Calculated properties

r²SCAN predicts that a neutral vacancy on the K sublattice (V_K) in monoclinic AuMgKSe2 (P2/c) (periodic cell with 30 atoms) has a mean radial displacement of the defect's first coordination shell (positive outward) of -0.044 Å and a maximum host-atom displacement of 0.421 Å. HSE gives a neutral Sr vacancy (site 1 of 2) in Sr3GeSe4 (Pmn21) (32-atom cell) a mean radial displacement of the defect's first coordination shell (positive outward) of 0.290 Å and a maximum host-atom displacement of 0.854 Å. r²SCAN predicts that a neutral vacancy on the Fe sublattice (V_Fe) (next to 2 Mn and 6 Si) in trigonal FeMnSi (P3m1) (periodic cell with 36 atoms) (remark: not the ground state; doubtful) has a mean radial displacement of the defect's first coordination shell (positive outward) of -0.090 Å and a maximum host-atom displacement of 0.180 Å. r²SCAN predicts that a neutral vacancy on the As sublattice (V_As) in monoclinic AgCsSiAs2 (C2/m) (periodic cell with 30 atoms) has a mean radial displacement of the defect's first coordination shell (positive outward) of -0.418 Å and a maximum host-atom displacement of 1.038 Å. r²SCAN gives a neutral vacancy on the O sublattice (V_O) (site 1 of 2) in rhombohedral GaPtMg2O6 (R3) (periodic cell with 40 atoms) a mean radial displacement of the defect's first coordination shell (positive outward) of 0.152 Å and a maximum host-atom displacement of 0.272 Å. r²SCAN predicts that a neutral vacancy on the Ge sublattice (V_Ge) (site 1 of 6) in rhombohedral SnGe6 (R-3m) (periodic cell with 42 atoms) has a mean radial displacement of the defect's first coordination shell (positive outward) of -0.409 Å and a maximum host-atom displacement of 0.453 Å. r²SCAN gives a neutral vacancy on the Ga sublattice (V_Ga) in orthorhombic Ga2In2PAs3 (Fmm2) (periodic cell with 32 atoms) a mean radial displacement of the defect's first coordination shell (positive outward) of -0.172 Å and a maximum host-atom displacement of 0.238 Å. r²SCAN gives a neutral Mo-on-Na antisite defect (Mo_Na) in trigonal MoNa2F6 (P-31m) (periodic cell with 27 atoms) a mean radial displacement of the defect's first coordination shell (positive outward) of -0.209 Å and a maximum host-atom displacement of 0.251 Å. r²SCAN gives a neutral Ni-on-Pt antisite defect (Ni_Pt) in orthorhombic Ni4PtFe3 (Pmmm) (periodic cell with 32 atoms) a mean radial displacement of the defect's first coordination shell (positive outward) of -0.042 Å and a maximum host-atom displacement of 0.069 Å. r²SCAN predicts that a neutral Se-on-Ga antisite defect (Se_Ga) in monoclinic GaY4TeSe2 (P2/m) (periodic cell with 32 atoms) has a mean radial displacement of the defect's first coordination shell (positive outward) of 0.104 Å and a maximum host-atom displacement of 0.163 Å. r²SCAN gives a neutral vacancy on the La sublattice (V_La) (site 1 of 3) in orthorhombic Pt2La3Ca (Pmc21) (periodic cell with 24 atoms) a mean radial displacement of the defect's first coordination shell (positive outward) of 0.153 Å and a maximum host-atom displacement of 0.531 Å. r²SCAN gives a neutral La-on-Al antisite defect (La_Al) in orthorhombic Al2Pt3La (Cmcm) (periodic cell with 24 atoms) a mean radial displacement of the defect's first coordination shell (positive outward) of 0.149 Å and a maximum host-atom displacement of 0.911 Å. GGA-PBEsol gives a neutral vacancy on the Sn sublattice (V_Sn) (site 1 of 2) in monoclinic SnSi6 (Cm) (periodic cell with 42 atoms) a mean radial displacement of the defect's first coordination shell (positive outward) of -0.639 Å and a maximum host-atom displacement of 0.752 Å. r²SCAN gives a neutral vacancy on the N sublattice (V_N) (next to 6 Sc) in trigonal GaIn2Sc3N6 (P-3m1) (periodic cell with 36 atoms) a mean radial displacement of the defect's first coordination shell (positive outward) of 0.092 Å and a maximum host-atom displacement of 0.094 Å. r²SCAN gives a neutral Te vacancy (next to 4 Hg) in MgCd3Hg2Te6 (P3m1) (36-atom cell) a mean radial displacement of the defect's first coordination shell (positive outward) of -0.107 Å and a maximum host-atom displacement of 2.292 Å. r²SCAN predicts that a neutral Pt-on-Pd antisite defect (Pt_Pd) (site 1 of 7) in orthorhombic CuPd14Pt (Amm2) (periodic cell with 48 atoms) has a mean radial displacement of the defect's first coordination shell (positive outward) of -0.002 Å and a maximum host-atom displacement of 0.008 Å. HSE06+D3 gives a neutral Cl-on-I antisite (site 3 of 3) in Y2H2ClI3 (P3m1) (32-atom cell) a mean radial displacement of the defect's first coordination shell (positive outward) of -0.008 Å and a maximum host-atom displacement of 0.034 Å. r²SCAN gives a neutral Sb-on-P antisite defect (Sb_P) in hexagonal Ni2La2SbP (P-6m2) (periodic cell with 24 atoms) a mean radial displacement of the defect's first coordination shell (positive outward) of 0.167 Å and a maximum host-atom displacement of 0.167 Å. r²SCAN gives a neutral vacancy on the Hf sublattice (V_Hf) (next to 4 C and 2 N) in rhombohedral Hf8C5N3 (R-3m) (periodic cell with 32 atoms) a mean radial displacement of the defect's first coordination shell (positive outward) of 0.097 Å and a maximum host-atom displacement of 0.131 Å. r²SCAN gives a neutral vacancy on the Mg sublattice (V_Mg) (site 1 of 3) in tetragonal Rh4TiMg3 (P4/mmm) (periodic cell with 32 atoms) a mean radial displacement of the defect's first coordination shell (positive outward) of -0.038 Å and a maximum host-atom displacement of 0.040 Å. r²SCAN predicts that a neutral vacancy on the Mg sublattice (V_Mg) in monoclinic BiMg2Na3O6 (C2/m) (periodic cell with 36 atoms) has a mean radial displacement of the defect's first coordination shell (positive outward) of 0.182 Å and a maximum host-atom displacement of 0.204 Å. r²SCAN gives a neutral Nb-on-Ru antisite defect (Nb_Ru) (site 1 of 2) in tetragonal Ru3Nb5 (P4/mmm) (periodic cell with 32 atoms) a mean radial displacement of the defect's first coordination shell (positive outward) of 0.014 Å and a maximum host-atom displacement of 0.028 Å. r²SCAN gives a neutral Ga vacancy (next to 4 As) in In3Ga4P4As3 (R3m) (42-atom cell) a mean radial displacement of the defect's first coordination shell (positive outward) of -0.578 Å and a maximum host-atom displacement of 2.163 Å. HSE predicts that a neutral vacancy on the Ac sublattice (V_Ac) in triclinic MnAc2O2Se2 (P-1) (periodic cell with 28 atoms) has a mean radial displacement of the defect's first coordination shell (positive outward) of 0.265 Å and a maximum host-atom displacement of 0.402 Å.